Ti2MoAl (Fm-3m) / PET-OMAD-S (machine-learned potential) / shear modulus (Hill average) 46.88 GPa / Young's modulus (Hill average) 127.2 GPa / elastic constant C11 192.1 GPa / elastic constant C12 126.8 GPa / elastic constant C44 59.77 GPa / Poisson's ratio (Hill average) 0.357